B2NAs in P-4m2, #115, +0.5% (110) biaxial strain
functional: PBEsol
frequency of the lowest Γ-point optical mode (negative values denote imaginary frequencies): 305.3 cm-1

TaNbC2 in P4/mmm
functional: PBEsol
C13: 151.0 GPa
C33: 704.4 GPa
C44: 170.6 GPa
isotropic Poisson ratio (VRH): 0.241
aggregate compressional wave velocity VP: 7.375 km s⁻¹
transverse elastic wave velocity in the polycrystal: 4.310 km s⁻¹

PdAg3 in I4/mmm, #139, -1.5% uniaxial deformation along [001]
functional: PET-OMat-S (machine-learned potential)
average volume per atom: 17.0 Å³/atom

graphite (carbon) in P63/mmc, #194, -1% (0001) biaxial strain
functional: r2SCAN+rVV10
perpendicular strain ε⊥ along the (0001) normal: -0.234 %

half-Heusler GdPtSb
functional: r2SCAN
average volume per atom: 24.3 Å³/atom

Pd4Au3Ag in C2/m, #12, +1.5% (100) biaxial strain
functional: EAM (force field)
average volume per atom: 15.9 Å³/atom

ordered GaTe0.5Se0.5, atomically thin sheet, uniaxial strain of +2% parallel to the shortest primitive vector, no Poisson relaxation
functional: PBE
frequency of the lowest Γ-point optical mode (negative values denote imaginary frequencies): 49.45 cm-1

PbGeO4 in I41md, #109
functional: PBE
enthalpy of formation: -1.13 eV/atom